First-principles data

compound & space group & system & functional & result \\
\hline
tetragonal LaRu$_2$P$_2$ & I4/mmm, tetragonal & (001) surface & RPBE & RPBE adsorption energy of N -0.60 eV; RPBE adsorption energy of O -1.91 eV; RPBE adsorption energy difference E$_{ads}$(N) − E$_{ads}$(O) 1.31 eV \\
hexagonal YNi$_4$Cu & P$\bar{6}$m2, hexagonal & (10$\bar{1}$0) surface & RPBE & RPBE adsorption energy of N -0.71 eV \\